Compound; Case; Method; Remark; Result
the gas-phase dissociative ionization e⁻ + AsH2(NH2) → AsH2 + NH2⁺ + 2 e⁻; -; B2GP-PLYP-D3(BJ)//ωB97X-D3(BJ); not checked against measurements; 0 K thermochemical threshold energy 13.73 eV
amorphous phase of In-Ga-Zn-O with 1:1:2 cation stoichiometry; In atom (bonded to 6 O at 2.13 to 2.37 Å), pristine, quenched model 3; LAK on r²SCAN geometries; "such values missed their lab check, which had only other elements; a learned potential made the glass"; QCC C_Q for In-115 -125 MHz